Simulation summary

According to PBEsol, Nb3B4 [Immm] has a θD from elastic constants of 818.5 K. According to r2SCAN, Tl2TeCl4I2 [I4/m] has a θD from elastic constants of 115.8 K. According to PBEsol, Cu2MnSiS3Se [#8] (fixed Cu2CdSiS3Se cell) has a θD from elastic constants of 326.8 K. According to PET-OMat-S (machine-learned potential), ScAgNiGa [P-3m1] has a θD from elastic constants of 312.4 K. According to PBEsol, Ag3VSSe3 [#160] has a θD from elastic constants of 162.4 K. According to HSE12, CsRb3Gd4S8 [#166] has a θD from elastic constants of 260.3 K. According to PBEsol, Y2NiZn [P4/mmm] has a θD from elastic constants of 295.3 K. According to PBEsol, Au2CuSn [#123] has a θD from elastic constants of 150.2 K. According to PBEsol, LaAuAl [#12] has a θD from elastic constants of 180.8 K. At the r2SCAN level, tungsten mononitride (WN) [#62] shows a θD from elastic constants of 558.2 K. According to PBEsol, Ba4SiGe3 [#8] has a θD from elastic constants of 199.0 K. At the PET-OMat-S (machine-learned potential) level, Ga3Al2As4Sb [#8] shows a θD from elastic constants of 319.8 K.